Computed values

Crystal  Space group  System  Method  Remark  Result
TiMoGe4  C2/m, #12  -  r2SCAN  -  a-axis length 8.993 Å; b-axis length 3.309 Å; cell parameter along the c axis 6.721 Å
Zr2Ta4C5Si  Pm, #6  Nb at the Ta position (6-fold site), 1 of 8 replaced  r²SCAN+SOC  -  electronic DOS in a window of about ±0.4 eV centered on the Fermi energy 0.293 states/eV per atom
CsRbHgF6  P3m1  neutral F interstitial, 27-atom cell  r2SCAN  -  maximum displacement of a host atom from its unrelaxed position 0.585 Å
AgAuP2O4  Pm, #6  -  rev-vdW-DF2  doubtful: the gap is so narrow that the bands may be crossed or inverted  computed electronic band gap 0.1 eV